Calculated properties

PbSnSeTe monolayer of the SnS structure type whose top side carries Sn and Se and whose bottom side carries Pb and Te, homogeneous polarization reversal with the lattice held fixed by r2SCAN (remark: not checked against measurements) → polarization switching barrier 94.04 meV per 4-atom cell
SnGeSeTe monolayer of the SnS structure type whose top side carries Ge and Se and whose bottom side carries Sn and Te, homogeneous polarization reversal with the lattice held fixed by r2SCAN (remark: not checked against measurements; the gap closes away from the polar form, so it's sensitive to the k-mesh) → polarization switching barrier 477.91 meV per 4-atom cell